{"compound": "antipolar o-Hf0.5Zr0.5O2 (Pbca) with 3.12% of cation sites occupied by Al and 3.12% by P", "system": "stress-free, one quasi-random Hf15Zr15AlPO64 cell", "method": "r2SCAN+rVV10", "average effective coordination number of P": 3.9, "mean bond length around P [Å]": 1.558, "average effective coordination number of O": 3.2, "mean bond length around O [Å]": 2.090}